Calculated properties

We ran PET-OMat-S (machine-learned potential) on Ni5SnAs2 [Immm] and found that its K<sub>0</sub> is 146 GPa.

When ScGe<sub>2</sub>TaO<sub>8</sub> [I-4m2] is calculated with DFT-PBEsol, the K<sub>0</sub> is 213 GPa.

We ran DFT-PBEsol on Ba<sub>3</sub>MgO [Pm-3m] and found that its K<sub>0</sub> is 29 GPa.

When Ti<sub>3</sub>Nb<sub>3</sub>C<sub>2</sub>As<sub>2</sub> [Cm] is calculated with PET-MAD-S 1.6 (machine-learned potential), the K<sub>0</sub> is 167 GPa.

When Nb<sub>4</sub>AlSiC<sub>2</sub> [P-6m2] is calculated with MACE-MPA-0 (machine-learned potential), the K<sub>0</sub> is 174 GPa.

We ran DFT-PBEsol on Fr2KYBr6 [Fm-3m] and found that its K<sub>0</sub> is 15 GPa.

When Zr<sub>10</sub>Ga<sub>2</sub>CdIn<sub>3</sub> [Fmm2] is calculated with PET-OMat-S (machine-learned potential), the K<sub>0</sub> is 98 GPa.

We ran PET-OMat-S (machine-learned potential) on Hf<sub>2</sub>VGe<sub>2</sub> [P4/mbm] and found that its K<sub>0</sub> is 145 GPa.

We ran MACE-MPA-0 (machine-learned potential) on SmMoO<sub>4</sub> [I4<sub>1</sub>/amd] and found that its K<sub>0</sub> is 112 GPa.

We ran DFT-PBEsol on Cd4HgS4Se [Cm] and found that its K<sub>0</sub> is 59 GPa.

We ran DFT (r2SCAN) on ordered SrSi<sub>0.5</sub>Ge<sub>0.5</sub>S<sub>3</sub> [Fm-3m] and found that its K<sub>0</sub> is 70 GPa.

We ran SevenNet-0 (machine-learned potential) on ordered In<sub>0.5</sub>Ga<sub>0.5</sub>AlBSb<sub>3</sub> [P1] and found that its K<sub>0</sub> is 53 GPa.

We ran PET-OMat-S (machine-learned potential) on ordered Mg<sub>0.5</sub>Zn<sub>1.5</sub>La [P4/mmm] (remark: doubtful: it relaxed to a cell whose proportions differ from the given one's by over 8%) and found that its K<sub>0</sub> is 41 GPa.

When CaSiO<sub>3</sub> [Cmcm] is calculated with hybrid DFT (HSE06), the K<sub>0</sub> is 210 GPa. In experiments on CaSiO3 (perovskite, Pm-3m), the bulk modulus is 236 GPa (X-ray diffraction compression).

When ordered Ti<sub>0.5</sub>Zr<sub>1.5</sub>Pd [P4mm] is calculated with DFT-PBEsol, the K<sub>0</sub> is 139 GPa.

We ran DFT-PBEsol on V<sub>5</sub>Ir [Cmmm] and found that its K<sub>0</sub> is 238 GPa.

When MgNi<sub>2</sub>In [P6<sub>3</sub>/mmc] is calculated with DFT-PBEsol, the K<sub>0</sub> is 115 GPa.

We ran MACE-MPA-0 (machine-learned potential) on YSc<sub>5</sub>Ga<sub>6</sub>O<sub>18</sub> [P3] and found that its K<sub>0</sub> is 164 GPa.

When ZrTiGeSi3 [C2] is calculated with MACE-MPA-0 (machine-learned potential), the K<sub>0</sub> is 139 GPa.

When RbKNaSb [F-43m] is calculated with PET-OMat-S (machine-learned potential), the K<sub>0</sub> is 15 GPa.

We ran PET-OMAD-S+D3(BJ) (machine-learned potential) on Cs<sub>2</sub>GeBr<sub>6</sub> [Fm-3m] and found that its K<sub>0</sub> is 18 GPa.

We ran DFT-PBEsol on CaPdPtAu<sub>4</sub> [I-4m2] and found that its K<sub>0</sub> is 146 GPa.

When CuGa2PSe2 [I-4m2] is calculated with PET-OMAD-S (machine-learned potential), the K<sub>0</sub> is 72 GPa.

We ran PET-OMat-S (machine-learned potential) on SrMnF<sub>6</sub> [R-3m] and found that its K<sub>0</sub> is 54 GPa.